Simulation summary

a-InGaZnO4 (cooling rate 3 K/ps), O atom (of those within 4 Å) whose 1s level changes most at an O vacancy holding one H (charge -1; with two electrons trapped on metals) by r2SCAN meta-GGA (remark: such values missed their lab check; a learned potential made the glass; some sites may ionize in a larger cell; some sites include a lasting rearrangement of the glass; most sites are probably less stable than at charge +1) -> absolute value of C_Q(¹⁷O), averaged over 19 sites 4.29 MHz, minimum magnitude of the ¹⁷O quadrupolar coupling constant C_Q over 19 sites 2.10 MHz, maximum magnitude of the ¹⁷O quadrupolar coupling constant C_Q over 19 sites 6.23 MHz, site-to-site variation in the absolute ¹⁷O quadrupole coupling constant C_Q (1σ, 19 sites) 1.28 MHz